Formula & Theory & Remark & Result \\
\hline
crystalline NbAlN$_2$ on a-HfO$_2$, with 4.5 O/nm² at the interface & r2SCAN meta-GGA & a learned potential made the glass; this method failed its lab check & gate electrode EWF 4.348 eV \\
cubic CdS(100)/InGaP$_2$(001) [zincblende (100)], coincidence cell 4 & r²SCAN+rVV10 with dielectric-dependent hybrid r²SCAN band edges & not checked against measurements & valence band step from InGaP$_2$ to CdS -1.02 eV; conduction band step from InGaP$_2$ to CdS -0.31 eV \\
LaTe(100) deposited on Cu2ZnGeS4(001) & r²SCAN+rVV10 & - & minimum distance across the interface d$_{min}$ 2.59 Å; interface dipole potential step ΔV -1.75 eV \\
F-43m GaN(110) on Pnma SnSe(100) & r²SCAN+rVV10 & - & work of separation (WoS) 0.89 J m-2; minimum distance across the interface d$_{min}$ 2.32 Å; interface dipole potential step ΔV 0.50 eV \\